crystal; case; method; remark; surface relaxation of the metal-layer spacing d_1,2 compared with the bulk crystal (first layer outermost, mean of both surfaces) [%]; surface relaxation of the metal-layer spacing d_2,3 compared with the bulk crystal (first layer outermost, mean of both surfaces) [%]; surface relaxation of the metal-layer spacing d_3,4 compared with the bulk crystal (first layer outermost, mean of both surfaces) [%]; surface relaxation of the metal-layer spacing d_4,5 compared with the bulk crystal (first layer outermost, mean of both surfaces) [%]
a free-standing (110) film of 8 cation layers cut from monoclinic (P21/c) HfO2; at +1.5% biaxial strain, bare; r2SCAN+rVV10; this method missed its lab check; -17.6; 7.6; -5.6; 3.1